formula, space group, method, result
(110)-oriented La3InO6 surface, Cmc21, r2SCAN meta-GGA, ionization energy 5.2 eV
Mg16ZrSn8Ge7P32, I-4, r2SCANh, net spin moment 0.0 μ_B/atom